First-principles data

With r2SCAN+rVV10, we obtain for As6Hg4O11 [C2/c, No. 15] a volume of 18 Å³ per atom.